First-principles data

monoclinic ClGaMgS3Zn(100) slab (P21/c); r²SCAN; ionization energy 7.13 eV
tetragonal Be2PoTe (P-4m2); DD-r2SCANH with spin-orbit coupling; excess of the least direct gap over the band gap by DD-r2SCANH 0.32 eV
rhombohedral Br3Re (R-3m); r2SCAN+rVV10; shear modulus 8 GPa; Young's modulus 21 GPa
orthorhombic MgO6Ta2 (Pbcn), He_i defect; r²SCAN; change of the cell's net moment with one He atom added 0.00 μB